Calculated properties

Crystal	Space group	Case	Method	Remark	Result
monoclinic (P21/c) ZrO2 with Ge on 12.5% of the cation sites	-	stress-free, one quasi-random Zr28Ge4O64 cell	r2SCAN	not checked against measurements; the monoclinic phase is strongly distorted	mean optical permittivity 4.76
MoO2Cl2 adsorbate on the silicon-terminated (112) face of tetragonal-phase MoSi2	-	-	rev-vdW-DF2	some starts fell apart, so it may be short-lived	zero-point energy change on adsorption 0.02 eV; net Bader charge on the adsorbate -2.06 e; work function change on adsorption (one adsorbate per 1.24 nm²) 0.63 eV; highest harmonic wavenumber of the adsorbate 650 cm-1
clean m-HfO2(-111)	-	surface O atom (bonded to 3 Hf, and to Hf of the adsorbate; 0.4 Å below the adsorbate-free surface's top heavy atom) beside intact adsorbed HfCl4, 0.76 nm⁻² coverage	PBEsol ΔSCF on r²SCAN+rVV10 geometries	its lab check passed, but had no case like this; partly dissociated, with a bond stretched by over 18%	core-level O 1s binding energy (from the vacuum level of the adsorbate-free surface, calibrated to one measured line) 535.82 eV; core-level O 1s binding-energy shift (relative to the substrate's own line) 0.17 eV
c-Si	-	substitutional tantalum (Ta_Si), charge state +1, off-center Ta, free-carrier scattering neglected, defect concentration 1×10²⁰ cm⁻³	r²SCAN + T-matrix and Boltzmann transport	this method missed its lab check on dopants that give free carriers	reduction of the lattice thermal conductivity at 300 K 72 %; added thermal resistivity at 300 K 16 m K/kW
β-Si3N4	P63/m	interstitial oxygen atom (O_i), charge +1, spin 1/2, about C1 symmetry, nucleus: Si with 4 N at 1.69 to 1.80 Å, 1.8 Å from the atom with the most spin, the higher in isotropic coupling's size of 2 such	DD-PBE0 on HSE06 geometries	-	net spin on the atom (in its Voronoi cell) -0.005 electrons
coherently strained Al0.25Ga0.75N on GaN(0001)	-	N atom (bonded to 1 H at 1.00 Å and 3 Ga at 1.95 Å; bonded to the added H; 6.4 Å into the GaN from the interface at the N face (000-1) of GaN) at interstitial H (charge +1; 5.4 Å into the GaN from the interface at the N face (000-1) of GaN) in a stack	HSE06 ΔSCF	atoms' shifts narrowly missed their lab check; one small model of the interface; the alloy is an ordered stand-in	core-level N 1s binding-energy shift (relative to the same atom without the defect) 1.27 eV
Pca2_1 ZrO2 (010) slab in vacuum (6 cation layers)	-	polar c axis, 2 O replaced with F (2 F per O) on each face of a 27 Å² surface cell	r²SCAN+rVV10	not checked against measurements; it may have no barrier to the lower form; only metastable	mean cation Bader charge in cation layer 1 (counted from the face with the higher vacuum level) 2.75 e; mean cation Bader charge in cation layer 2 (counted from the face with the higher vacuum level) 2.68 e; mean cation Bader charge in cation layer 3 (counted from the face with the higher vacuum level) 2.68 e; mean cation Bader charge in cation layer 4 (counted from the face with the higher vacuum level) 2.68 e; mean cation Bader charge in cation layer 5 (counted from the face with the higher vacuum level) 2.69 e; mean cation Bader charge in cation layer 6 (counted from the face with the higher vacuum level) 2.78 e
wurtzite AlN	P63mc	carbon dopant on an aluminum site (C_Al), direction-averaged, q = +1, n_def = 1e20 cm⁻³, carrier-phonon scattering not included	r²SCAN + T-matrix and Boltzmann transport	this method missed its lab check on dopants that give free carriers; the defect's scattering is probably a little low	reduction of the lattice thermal conductivity at 300 K 29 %; added thermal resistivity at 300 K 1.2 m K/kW
polar orthorhombic Hf0.5Zr0.5O2 (space group 29) with cation-site Sc at 12.5% and compensating O vacancies on 3.12% of the O sublattice	-	stress-free, one SQS (Hf14Zr14Sc4O62), homogeneous switching, polar layers become spacers and spacers become polar	r²SCAN+rVV10	-	volume per cation site (at the transition state) 33.49 Å³; calculated band gap (at the transition state) 4.24 eV
a-GaZnO (Ga:Zn = 2:1)	-	O atom (bonded to 1 Ga and 2 Zn at 1.82 to 1.94 Å), defect-free, melt-quenched sample 1	r²SCAN with semicore states	such values missed their lab check; a learned potential made the glass	quadrupole coupling C_Q of ¹⁷O 4.47 MHz
isolated Na atom on suspended defect-free single-layer h-BN, strained 6% biaxially in tension	-	adsorption site, 72-atom periodic sheet	HSE06+rVV10 on r²SCAN+rVV10 geometries	-	highest filled level relative to the vacuum (on the atom's side) -3.19 eV; lowest empty level relative to the vacuum (on the atom's side) -1.85 eV
O2CH⁻ formation via Ga atom loss upon electron attachment to gas-phase Ga(O2CH)	-	-	PBE0-D3(BJ)//ωB97X-D3(BJ)	not checked against measurements	thermochemical threshold energy at 0 K 1.28 eV
a-In–Ga–Zn–O with cation ratio In:Ga:Zn = 5:1:3	-	O atom (bonded to 3 In; 3.55 Å from the defect) at an O vacancy (charge 0; the missing O was bonded to 3 In and 1 Zn; nearest metals In at 1.7 Å, In at 1.9 Å, Zn at 2.2 Å, In at 2.7 Å and In at 3.5 Å)	HSE06 on r²SCAN geometries	such values missed their lab check; a learned potential made the glass	quadrupole coupling C_Q of ¹⁷O 4.45 MHz
ordinary near-interface As–As bond in Al2O3/In0.5Ga0.5As(001) (As-terminated substrate)	-	1.2 Å into the In0.5Ga0.5As from interface 1, the upper As-terminated (001) face of In0.5Ga0.5As against Al2O3, total charge 0, reaction: among the atoms of As-As + H2, a step that breaks As-As and H-H and forms As-H and As-H	r²SCAN+rVV10	one path at one site in one model; not checked against measurements	reaction energy (final less initial state) 0.34 eV
N_O defect in a-In-Ga-Zn-O with a cation ratio of In:Ga:Zn = 2:2:1	-	total charge 0, r(N–In) = 2.07 Å, 2.08 Å, 2.11 Å	r2SCAN	a learned potential made the glass	Bader charge of that N -1.14 e
breakup of the free negative ion RhOCl2⁻ into RhCl2⁻ and O fragments	-	-	ωB97M-V//ωB97X-D3(BJ)	not checked against measurements; unsure, as CCSD(T) disagrees	dissociation energy at 0 K 3.36 eV
gaseous IrCp(thf)	-	name: (cyclopentadienyl)(tetrahydrofuran)iridium	PBE0-D3(BJ)//ωB97X-D3(BJ)	a ground state's spin is unsure	electronic energy of the singlet relative to the triplet 0.22 eV
the reaction CH3OH* → CH2OH* + H* on Si-terminated C49-TiSi2(021) (axes a < c < b)	-	-	RPBE//rev-vdW-DF2	not checked against measurements	reaction energy (each species adsorbed separately) -0.25 eV
Pb2Bi2Te5	P-3m1	r2SCAN lattice parameters and atomic positions	PBEsol + Boltzmann transport with a constant relaxation time	the same calculation in r2SCAN missed its lab check on Hall coefficients for a constant mean free path; without dispersion, so weakly bound layers or chains may lie too far apart; its Fermi surface is small, so slight doping could change this greatly; it has a gap, or nearly one, in some functional, so may be no metal; so anisotropic that a polycrystal's value can lie far from the mean	ordinary weak-field Hall coefficient at 295 K (negative if electron-like) (field along a) -13.7 ×10⁻¹⁰ m³/C; ordinary weak-field Hall coefficient at 295 K (negative if electron-like) (field along c) 218 ×10⁻¹⁰ m³/C; ordinary weak-field Hall coefficient at 295 K (negative if electron-like) (averaged over directions) 63.5 ×10⁻¹⁰ m³/C
gas-phase dissociative ionization e⁻ + GeH2(NHMe2) → GeH(NHMe2)⁺ + H + 2 e⁻	-	-	B2GP-PLYP-D3(BJ)//ωB97X-D3(BJ)	not checked against measurements	thermochemical threshold energy at 0 K 8.95 eV
the reaction CH3C(O)CC(CH2)O* → CH3C(O)CC(CH)O* + H* on Mo(110)	-	-	harmonic transition-state theory on optB88-vdW//rev-vdW-DF2	the same calculation in rev-vdW-DF2 missed its lab check on barriers	log10 of the forward rate constant in s⁻¹ (200 °C) 3.6; log10 of the forward rate constant in s⁻¹ (300 °C) 5.2; log10 of the forward rate constant in s⁻¹ (400 °C) 6.3; log10 of the backward rate constant in s⁻¹ (300 °C, per site at unit coverages) 3.7
interstitial H in amorphous InGaZnO4 (cooled at 3 K/ps)	-	-	HSE06 (relaxed in HSE06)	a learned potential made the glass; not checked against measurements; some of its traps are shallow in r2SCAN, and may ionise in a larger cell	standard deviation over sites of the energy as a hydroxyl beside two trapped electrons less that as a hydride (charge -1) 0.35 eV
C11b MoSi2(110) / CsCl-type RhAl(110) junction	-	stacking from bottom to top, 8:11 coincidence cell, strain ≤ 2.2%, close-packed rows rotated by 13° from one crystal to the next	r2SCAN	this method missed its lab check; an idealized interface	work of adhesion (between the lower MoSi2 and the upper RhAl) 2.79 J/m²
HfSiO4	I41/amd	silicon vacancy (V_Si), spin magnetic moments of 1 and 0 μB in charge states -3 and -4, respectively, metastable in charge state -4	HISS	one charge is never the lowest (negative U); from an extrapolated curve; such barriers missed their lab check, and real ones can be far lower	classical capture barrier from the configuration-coordinate curves (hole capture at charge -4) 0.70 eV